- monoclinic zirconium dioxide, Cr at the Zr position: DD-RSH-CAM (remark: this method missed its lab check on levels) 0–0 transition energy for electron capture starting from charge state 0 4.83 eV, relaxation energy for electron capture in charge state 0 1.46 eV, average phonon energy for electron capture in charge state 0 82 meV, lower-bound Huang-Rhys factor for capture of an electron by the defect with charge 0 17.8, classical barrier for nonradiative electron capture in the 0 charge state 1.95 eV, peak photon energy emitted if electron capture by the 0 charge state is radiative 3.38 eV
- rhombohedral aluminium fluoride, interstitial O: DD-RSH-CAM (remark: a lower state may be missing; this method missed its lab check on levels) zero-phonon line for hole capture in charge state -1 9.53 eV, lattice relaxation energy for hole capture by the -1 charge state 4.28 eV, mean energy of the phonons coupled to hole capture by a centre of charge -1 62 meV, Huang–Rhys factor S (lower bound, hole capture, q = -1) 68.6, classical barrier for nonradiative hole capture in charge state -1 1.61 eV, luminescence peak if a centre of charge -1 captures a hole radiatively 5.25 eV
- ZnInGaO4 (R3m), Au on Zn's site: DD-RSH-CAM (remark: this method missed its lab check on levels) zero-phonon line for hole capture in charge state 0 2.79 eV, lattice relaxation energy for hole capture by the 0 charge state 1.37 eV, mean energy of the phonons coupled to hole capture by a centre of charge 0 52 meV, Huang–Rhys factor S (lower bound, hole capture, q = 0) 26.5, classical barrier for nonradiative hole capture in charge state 0 0.37 eV, luminescence peak if a centre of charge 0 captures a hole radiatively 1.42 eV
- Al7BN8 (Cm), Mo at the B position, alloy with an ordered atomic arrangement: r²SCAN with HSE06 band edges zero-phonon line for hole capture in charge state 0 3.45 eV, lattice relaxation energy for hole capture by the 0 charge state 0.80 eV, mean energy of the phonons coupled to hole capture by a centre of charge 0 83 meV, Huang–Rhys factor S (lower bound, hole capture, q = 0) 9.6, classical barrier for nonradiative hole capture in charge state 0 2.21 eV, emission bandwidth at 300 K for hole capture by a center of charge 0 0.63 eV
- silicon carbodiimide nitride (Si2CN4) (Aea2), O at the N position, site 8b, first coordination shell 1 × C, average site–C distance 1.21 Å: r²SCAN with HSE06 band edges (remark: this method missed its lab check on levels) 0–0 transition energy for electron capture starting from charge state +1 3.08 eV, relaxation energy for electron capture in charge state +1 2.62 eV, average phonon energy for electron capture in charge state +1 45 meV, lower-bound Huang-Rhys factor for capture of an electron by the defect with charge +1 58.2, classical barrier for nonradiative electron capture in the +1 charge state 0.02 eV
- rutile titania, interstitial Al: r²SCAN with HSE06 band edges + a polaron self-interaction correction (remark: a lower state may be missing) zero-phonon line for hole capture in charge state +2 3.21 eV, lattice relaxation energy for hole capture by the +2 charge state 0.70 eV, mean energy of the phonons coupled to hole capture by a centre of charge +2 81 meV, Huang–Rhys factor S (lower bound, hole capture, q = +2) 8.5, classical barrier for nonradiative hole capture in charge state +2 2.27 eV, emission bandwidth at 300 K for hole capture by a center of charge +2 0.58 eV
- alpha-aluminum oxide, B at the Al position: DD-RSH-CAM 0–0 transition energy for electron capture starting from charge state +1 7.61 eV, relaxation energy for electron capture in charge state +1 1.71 eV, average phonon energy for electron capture in charge state +1 77 meV, lower-bound Huang-Rhys factor for capture of an electron by the defect with charge +1 22.2, classical barrier for nonradiative electron capture in the +1 charge state 5.09 eV, peak photon energy emitted if electron capture by the +1 charge state is radiative 5.90 eV
- 3R-molybdenum disulphide, Co at the Mo position: HSE06 hybrid DFT (remark: this method missed its lab check on levels) zero-phonon line for hole capture in charge state -2 0.84 eV, lattice relaxation energy for hole capture by the -2 charge state 0.04 eV, luminescence peak if a centre of charge -2 captures a hole radiatively 0.80 eV, emission bandwidth at 300 K for hole capture by a center of charge -2 0.11 eV
- m-hafnia, interstitial Al: r²SCAN with HSE06 band edges (remark: a lower state may be missing) zero-phonon line for hole capture in charge state +1 4.21 eV, lattice relaxation energy for hole capture by the +1 charge state 1.54 eV, mean energy of the phonons coupled to hole capture by a centre of charge +1 56 meV, classical barrier for nonradiative hole capture in charge state +1 1.16 eV, emission bandwidth at 300 K for hole capture by a center of charge +1 0.78 eV
- zinc-blende AlAs (F-43m), Sr on Al's site: HSE06 hybrid DFT (remark: not checked against measurements) 0–0 transition energy for electron capture starting from charge state 0 1.29 eV, relaxation energy for electron capture in charge state 0 0.36 eV, average phonon energy for electron capture in charge state 0 28 meV, classical barrier for nonradiative electron capture in the 0 charge state 0.59 eV, peak photon energy emitted if electron capture by the 0 charge state is radiative 0.93 eV, full width at half maximum of the emission band at 300 K for electron capture at charge 0 0.34 eV
- CuAu-ordered AlAs2Ga (P-4m2), Cr at the Al position, alloy with an ordered atomic arrangement: DD-RSH-CAM (remark: this method missed its lab check on levels) 0–0 transition energy for electron capture starting from charge state 0 1.40 eV, relaxation energy for electron capture in charge state 0 0.19 eV, average phonon energy for electron capture in charge state 0 28 meV, lower-bound Huang-Rhys factor for capture of an electron by the defect with charge 0 6.8, classical barrier for nonradiative electron capture in the 0 charge state 1.95 eV, peak photon energy emitted if electron capture by the 0 charge state is radiative 1.21 eV
- beta-silicon carbide, Ag at the Si position: DD-RSH-CAM zero-phonon line for hole capture in charge state -1 1.78 eV, lattice relaxation energy for hole capture by the -1 charge state 0.27 eV, mean energy of the phonons coupled to hole capture by a centre of charge -1 84 meV, Huang–Rhys factor S (lower bound, hole capture, q = -1) 3.2, classical barrier for nonradiative hole capture in charge state -1 2.11 eV, luminescence peak if a centre of charge -1 captures a hole radiatively 1.51 eV
- monoclinic As2Se3 (P21/c), Ge on Se's site, on the 4e site with 2 As neighbours at a mean 2.43 Å: DD-RSH-CAM (remark: a charge may not be stable) zero-phonon line for hole capture in charge state -1 1.34 eV, lattice relaxation energy for hole capture by the -1 charge state 0.78 eV, mean energy of the phonons coupled to hole capture by a centre of charge -1 8 meV, Huang–Rhys factor S (lower bound, hole capture, q = -1) 100.1, classical barrier for nonradiative hole capture in charge state -1 0.10 eV, luminescence peak if a centre of charge -1 captures a hole radiatively 0.56 eV
- HZO (HfZrO4) (P2_1), F at the O position, ordered alloy, lattice site 2a, coordination shell Zr ×2, Hf ×1, O ×1 at avg. 2.21 Å: r²SCAN with HSE06 band edges + a polaron self-interaction correction (remark: a charge may not be stable; this method missed its lab check on levels) zero-phonon line for hole capture in charge state 0 4.94 eV, lattice relaxation energy for hole capture by the 0 charge state 0.79 eV, mean energy of the phonons coupled to hole capture by a centre of charge 0 70 meV, Huang–Rhys factor S (lower bound, hole capture, q = 0) 11.4, classical barrier for nonradiative hole capture in charge state 0 5.42 eV, emission bandwidth at 300 K for hole capture by a center of charge 0 0.59 eV
- corundum-type gallium(III) oxide, Gd at the Ga position: r²SCAN with HSE06 band edges + a polaron self-interaction correction 0–0 transition energy for electron capture starting from charge state +1 3.74 eV, relaxation energy for electron capture in charge state +1 1.29 eV, average phonon energy for electron capture in charge state +1 63 meV, lower-bound Huang-Rhys factor for capture of an electron by the defect with charge +1 20.5, classical barrier for nonradiative electron capture in the +1 charge state 1.18 eV, full width at half maximum of the emission band at 300 K for electron capture at charge +1 0.73 eV
- zinc-blende GaAs (F-43m), interstitial N: DD-RSH-CAM (remark: a lower state may be missing; this method missed its lab check on levels) 0–0 transition energy for electron capture starting from charge state 0 0.70 eV, relaxation energy for electron capture in charge state 0 0.47 eV, average phonon energy for electron capture in charge state 0 32 meV, lower-bound Huang-Rhys factor for capture of an electron by the defect with charge 0 14.6, classical barrier for nonradiative electron capture in the 0 charge state 0.03 eV